Calculated properties

rev-vdW-DF2 predicts that COOH adsorbed on Ir(111) precovered with 2.9 PF3 per nm² (1.03 nm² cell) has a minimum adsorbate–surface O–Ir distance of 2.18 Å, a minimum adsorbate–surface C–Ir distance of 1.99 Å, a length of the longest O-C bond within the adsorbed species of 1.33 Å and an O–H bond length in the adsorbate of 0.98 Å.